Calculated properties

Q: What does PBEsol on HSE06 geometries give for the (Al_Hf + V_O) complex in Hf1 O4 Zr1 (space group Pc) (polar orthorhombic phase, Hf and Zr in alternate (001) planes, charge 0, spin 1/2, on the O site with 2 Hf and 2 Zr at a mean 2.19 Å, about C1 symmetry, nucleus: Zr with 6 O at 2.03 to 2.26 Å, 3.52 Å from the atom with the most spin) (remark: hardly checked against measurements for such a metal; much of the isotropic part may be the PAW potential's error; the isotropic part is numerically unsure by about 3 MHz; the orbital term is left out, and may be large; the isotropic part lacks core polarization)?
A: The isotropic ⁹¹Zr hyperfine coupling a is -58.8 MHz.

Q: What does PBEsol on HSE06 geometries give for the (H_i + O_i) complex in monoclinic ZrO2 (charge 0, spin 1/2, about C1 symmetry, nucleus: Zr with 8 O at 2.10 to 2.40 Å, 2.21 Å from the atom with the most spin) (remark: this charge is never the stable one; the isotropic part is numerically unsure by about 3 MHz; the isotropic part lacks core polarization)?
A: The isotropic ⁹¹Zr hyperfine coupling a is 7.95 MHz.

Q: What does DD-PBE0 on HSE06 geometries give for a V_Zr center in O4 Si1 Zr1 (space group I41/amd) (charge +1, spin 1/2, about C1 symmetry, nucleus: Zr with 8 O at 2.00 to 2.38 Å, 2.38 Å from the atom with the most spin) (remark: the state is in doubt; the isotropic part is numerically unsure by about 3 MHz; the isotropic part lacks core polarization)?
A: The isotropic ⁹¹Zr hyperfine coupling a is 7.14 MHz.